First-principles data

[r²SCAN+rVV10] P-6m2 MoP(10-10) on Fm-3m SrO(100): shortest nearest-neighbor distance across the interface = 3.06 Å, interface dipole barrier = 1.67 eV
[r²SCAN+rVV10] cubic Ta (111) on trigonal La2O2S (0001): shortest nearest-neighbor distance across the interface = 2.02 Å, interface dipole barrier = 1.61 eV
[r²SCAN+rVV10] cubic TiIr3 (110) on cubic CdF2 (110): shortest nearest-neighbor distance across the interface = 1.87 Å, interface dipole barrier = -0.928 eV
[r²SCAN+rVV10] I4/mcm Ta2B(101) on Pnma ScAlO3(110): shortest nearest-neighbor distance across the interface = 2.05 Å, interface dipole barrier = -0.276 eV
[r²SCAN+rVV10] Fm-3m Ca(110) on P63mc ZnO(11-20): shortest nearest-neighbor distance across the interface = 2.17 Å, interface dipole barrier = -1.48 eV
[r²SCAN+rVV10] tetragonal Zr5Te4 (110) on cubic PbTiO3 (100): shortest nearest-neighbor distance across the interface = 2.13 Å, interface dipole barrier = -0.115 eV
[r²SCAN+rVV10] cubic Cu (111) on cubic C (111): shortest nearest-neighbor distance across the interface = 2.03 Å
[r²SCAN+rVV10] tetragonal PdHg (110) on monoclinic SrBi2O4 (100): shortest nearest-neighbor distance across the interface = 2.68 Å, interface dipole barrier = 1.27 eV
[r²SCAN+rVV10] cubic Ag (111) on trigonal Pd3P2S8 (0001): shortest nearest-neighbor distance across the interface = 2.52 Å, interface dipole barrier = -0.489 eV
[r²SCAN+rVV10] P6/mmm ScB2(11-20) on I41/amd TiO2(112): shortest nearest-neighbor distance across the interface = 1.46 Å, interface dipole barrier = -1.51 eV
[r²SCAN+rVV10] hexagonal ScB2 (10-11) on monoclinic Sr2B2O5 (001): shortest nearest-neighbor distance across the interface = 2.19 Å, interface dipole barrier = 2.09 eV
[r²SCAN+rVV10] rhombohedral Bi (01-12) on trigonal SiO2 (01-11): shortest nearest-neighbor distance across the interface = 2.15 Å, interface dipole barrier = -1.04 eV